Simulation summary

monoclinic B3N2As (space group No. 12) | rev-vdW-DF2 | formation energy: -0.5 eV per atom
monoclinic palladium nickel germanide PdNiGe2 (space group No. 14) | PBE | formation energy: -0.3 eV per atom
SrY2Si2 (space group P4mm) | PBE | formation energy: -0.3 eV per atom
trigonal Ag2Ga2Se3Te (space group No. 156) | LDA | formation energy: 0.0 eV per atom